* TaHfWMo (P4mm): PBEsol resistivity at 300 K 13.5 μΩ cm
* Sr2Al3Ge (R-3m): r2SCAN resistivity at 300 K 30.5 μΩ cm
* YPtP2 (I-4m2): PBEsol resistivity at 300 K 26.4 μΩ cm
* TaWMo2N4 (P-3m1), at 6 GPa: r2SCAN resistivity at 300 K 15.8 μΩ cm
* B1 zirconium(III) nitride, +1.5% uniaxial strain along [111]: r2SCAN resistivity at 300 K 15.1 μΩ cm [experiment: unstrained ZrN (fcc, Fm-3m): resistivity = 21 μΩ cm]
* SrCuSb (P-6m2): r2SCAN (remark: doubtful) resistivity at 300 K 65.5 μΩ cm
* Y2PdAg (P4/mmm): PBEsol resistivity at 300 K 19.5 μΩ cm
* InAuNiSn (P3m1), +1.5% biaxial strain in the (11-20) plane, other dimensions held: r2SCAN resistivity at 300 K 10.3 μΩ cm
* IrPtSn4 (P4/mmm): r2SCAN resistivity at 300 K 10.1 μΩ cm
* TiAl5 (Cm): r2SCAN resistivity at 300 K 13.2 μΩ cm
* W3Rh2Pt (P4/mmm): PBEsol resistivity at 300 K 11.6 μΩ cm
* YAgSi (P63mc): PBEsol (remark: doubtful) resistivity at 300 K 37.3 μΩ cm
* ZrAl2Si (I4/mmm): PBEsol resistivity at 300 K 26.3 μΩ cm
* Sc4NiIr3 (I4/mmm): r2SCAN resistivity at 300 K 8.7 μΩ cm
* ZrInSb2 (Amm2): r2SCAN resistivity at 300 K 20.4 μΩ cm
* TiCuGaAl (Pmmm), on the lattice of HfCuGaAl: PBEsol resistivity at 300 K 16.4 μΩ cm
* HfCuSn (P4/nmm): r2SCAN resistivity at 300 K 24.1 μΩ cm
* Ru2RhNiAl4 (Pmm2), -2% uniaxial strain along [100]: PBEsol resistivity at 300 K 5.3 μΩ cm
* B2 PdAl (Pm-3m): PBEsol resistivity at 300 K 7.8 μΩ cm
* LaZnAl (C2/m): r2SCAN resistivity at 300 K 68.2 μΩ cm
* Ir5In (P-62m), on the lattice of Pt5In: r2SCAN resistivity at 300 K 38.0 μΩ cm
* Rh3Zn2In (P4/mmm): r2SCAN resistivity at 300 K 4.3 μΩ cm
* BaPt3 (R-3m): r2SCAN resistivity at 300 K 13.0 μΩ cm
* Ba2P (Fm-3m): PBEsol (remark: doubtful: two programs disagree under PBEsol) resistivity at 300 K 72.4 μΩ cm
* Ru2Pt (P63/mmc): PBEsol resistivity at 300 K 12.3 μΩ cm
* Ni2CuAl2 (P3m1): r2SCAN resistivity at 300 K 12.5 μΩ cm
* SrRh2B2 (Fddd): PBEsol resistivity at 300 K 35.2 μΩ cm
* Ti3Nb3Au2 (R32): PBEsol resistivity at 300 K 62.8 μΩ cm
* Si2CGe (P63mc), -0.75% biaxial strain in the (0001) plane: r2SCAN resistivity at 300 K 47.4 μΩ cm
* NbRu5 (P-62m): PBEsol resistivity at 300 K 25.7 μΩ cm
* SrAlZn2Ga (Imm2): PBEsol resistivity at 300 K 12.8 μΩ cm
* Zr2MoB6 (P6/mmm): r2SCAN resistivity at 300 K 21.3 μΩ cm